Simulation summary

TiSiC2 (R3m) by DFT-PBEsol (remark: without LO-TO splitting) → highest zone-center phonon frequency 810 cm-1
SrScPt$_2$Ga$_2$ (P$\bar{3}$m1) by DFT-PBEsol (remark: without LO-TO splitting) → highest zone-center phonon frequency 236 cm-1
Fe$_8$Zn (I4/mmm) by PET-OMat-S (machine-learned potential) (remark: without LO-TO splitting) → highest zone-center phonon frequency 276 cm-1
HfZrNb$_2$N$_4$ (P3m1) by PET-MAD-S 1.6 (machine-learned potential) (remark: without LO-TO splitting) → highest zone-center phonon frequency 673 cm-1
Sc$_4$AuSe$_3$ (P2/c) by PET-MAD-S 1.6 (machine-learned potential) (remark: without LO-TO splitting) → highest zone-center phonon frequency 230 cm-1
Ni5Cu4 (I4/mmm) by MEAM (force field) (remark: without LO-TO splitting) → highest zone-center phonon frequency 268 cm-1
HfTiNi2Si2 (R3m) by MACE-MPA-0 (machine-learned potential) (remark: without LO-TO splitting) → highest zone-center phonon frequency 342 cm-1
Ba3Ag4Sn2 (C2/m) by DFT (r2SCAN) (remark: without LO-TO splitting) → highest zone-center phonon frequency 164 cm-1
Ba2La4Sb3O2 (I4/mmm) by DFT-PBEsol (remark: without LO-TO splitting) → highest zone-center phonon frequency 277 cm-1
Ti3TaCoAl5 (P4mm) by DFT-PBEsol (remark: without LO-TO splitting) → highest zone-center phonon frequency 369 cm-1
Ta$_4$Nb$_3$ (R$\bar{3}$m) by DFT-PBEsol (remark: without LO-TO splitting) → highest zone-center phonon frequency 190 cm-1
Sc$_5$Pt$_4$Zn (P4/mmm) by PET-OMat-S (machine-learned potential) (remark: without LO-TO splitting) → highest zone-center phonon frequency 282 cm-1
Pb$_4$SnSSe$_4$ (I4/m) by DFT-PBEsol (remark: without LO-TO splitting) → highest zone-center phonon frequency 176 cm-1
La$_2$Au$_2$Ga (P4/mbm) by DFT-PBEsol (remark: without LO-TO splitting) → highest zone-center phonon frequency 147 cm-1
YIrBi (P$\bar{6}$2m) by PET-OMat-S (machine-learned potential) (remark: without LO-TO splitting) → highest zone-center phonon frequency 163 cm-1
VWAsP (Pmn21) by SevenNet-0 (machine-learned potential) (remark: without LO-TO splitting) → highest zone-center phonon frequency 356 cm-1
Ca$_2$RhN$_2$ (I4/mmm) by DFT-PBEsol (remark: without LO-TO splitting) → highest zone-center phonon frequency 746 cm-1
SrPdAgAs$_2$ (P4/nmm) by PET-OMat-S (machine-learned potential) (remark: without LO-TO splitting) → highest zone-center phonon frequency 203 cm-1
TiTaMoCo (F$\bar{4}$3m) by EAM (force field) (remark: without LO-TO splitting) → highest zone-center phonon frequency 246 cm-1
Rb$_2$CaZn$_2$S$_4$ (C2/m) by DFT-PBEsol (remark: without LO-TO splitting) → highest zone-center phonon frequency 324 cm-1
Ni5CuAl4 (P4/mmm) by DFT-PBEsol (remark: without LO-TO splitting) → highest zone-center phonon frequency 371 cm-1
Zn$_5$SSe$_2$Te$_2$ (Cm) by DFT-PBEsol (remark: without LO-TO splitting) → highest zone-center phonon frequency 296 cm-1
Ra2PdO3 (Immm) by DFT-PBEsol (remark: without LO-TO splitting) → highest zone-center phonon frequency 479 cm-1
Zr$_5$GaSn$_2$ (I4/mcm) by DFT-PBEsol (remark: without LO-TO splitting) → highest zone-center phonon frequency 235 cm-1
ScSbTe3 (Pnma) by DFT-PBEsol (remark: without LO-TO splitting) → highest zone-center phonon frequency 249 cm-1
SrBiAs (Cmcm) by MACE-MPA-0 (machine-learned potential) (remark: without LO-TO splitting) → highest zone-center phonon frequency 133 cm-1
ScCoFeGe$_2$ (I$\bar{4}$m2) by SevenNet-l3i5 (machine-learned potential) (remark: without LO-TO splitting) → highest zone-center phonon frequency 295 cm-1
Zn$_6$S$_5$Te (C2) by Stillinger-Weber (force field) (remark: without LO-TO splitting) → highest zone-center phonon frequency 456 cm-1
Cs3 K2 Rb1 Sb2 (P3m1) by PET-MAD-S 1.6+D3(BJ) (machine-learned potential) (remark: without LO-TO splitting) → highest zone-center phonon frequency 119 cm-1
Mg$_4$Au$_2$Sn (R$\bar{3}$m) by PET-MAD-S 1.6 (machine-learned potential) (remark: without LO-TO splitting) → highest zone-center phonon frequency 273 cm-1
TiV$_2$Ir (F$\bar{4}$3m) by PET-OMat-S (machine-learned potential) (remark: without LO-TO splitting) → highest zone-center phonon frequency 280 cm-1
Nb5Pt4Cu (P4/mmm) by SevenNet-0 (machine-learned potential) (remark: doubtful: it relaxed to a cell whose proportions differ from the given one's by over 8%; without LO-TO splitting) → highest zone-center phonon frequency 172 cm-1